Calculations on SnBa2Te3 in C2/c, #15 (ε_biax = +1.5% in the (001) plane, all other strains zero) with B1WC yield a computed VBM–CBM gap of 2.50 eV.
Calculations on B6NSb5 in Pmm2, #25 with PBEsol yield an atomic volume of 15.8 Å3/atom.
Calculations on SnS2 in R-3m with HSE06+D3(BJ) yield a computed lowest direct bandgap of 2.200 eV. In the lab, SnS2 (CdI2 type, P-3m1) shows a smallest direct gap of 2.88 eV (single crystal, forbidden direct transitions, optical absorption).
With DSH, we obtain for MgZnBiSbN4 in Pc (+1% biaxial strain in the (001) plane) an onset of the high-absorption region (α ≥ 10/μm) of 2.484 eV, a reflectance at 589 nm of 27.02 %, a real refractive index (589 nm) of 3.165, a k at 589 nm of 0.000, a real refractive index (193 nm) of 2.203 and a k at 193 nm of 1.526.
With r2SCAN, we obtain for SrLaRu2Ge2 in P4mm an atomic volume of 22.7 Å3/atom.
Calculations on InCo7 in Fm-3m, #225 with PBEsol+SOC yield a maximum spin magnetic moment on a single atom of 1.719 μ_B and a magnitude of the largest atomic orbital magnetic moment of 0.097 μ_B.
Calculations on Mo3S2Se2Te2 in P3m1, #156 with optB88-vdW (remark: doubtful: it includes the strain energy of another functional's geometry) yield a heat of formation of -0.55 eV/atom.
With PBEsol, we obtain for Zn3AsCl3 in Pm, #6 (remark: without LO-TO splitting) a highest Γ-point phonon frequency of 301 1/cm.
Calculations on BiCo2O6 in P-31m, #162 with PBEsol yield a heat of formation of -1.09 eV/atom.
With PBEsol, we obtain for AgCuAl2S4 in I-42m (at 15 GPa) an atomic volume of 16.9 Å3/atom.
Calculations on Zn5CdS5Se in P3m1, #156 with M06-HF yield a computed lowest direct bandgap of 7.599 eV.
Calculations on WMo3S12 in Cm, #8 with rev-vdW-DF2 yield a median energy of optical transitions of 2.638 eV and a hole effective mass (harmonic mean over directions) of 0.730 m_e.
Calculations on VCaAsO6 in P312, #149 with PBEsol yield a heat of formation of -2.16 eV/atom.
With PBEsol, we obtain for Pb2ZnCa4 in R-3m, #166 a ρ of 4.990 g cm⁻³, an average nearest-neighbor distance of 3.229 angstrom, a unit-cell edge length a of 5.325 angstrom, a lattice constant c of 26.02 angstrom and a mean distance between the zinc site and the 8 closest atoms of 3.240 angstrom.
With vdW-DF2, we obtain for Co2FeTi2 in Immm, #71 (uniaxial strain ε = +2% along [001]) a computed VBM–CBM gap of 0.00 eV.
Calculations on Ga3LuC3 in Cc, #9 with SevenNet-l3i5 (machine-learned potential) (remark: without LO-TO splitting) yield a highest Γ-point phonon frequency of 687 1/cm.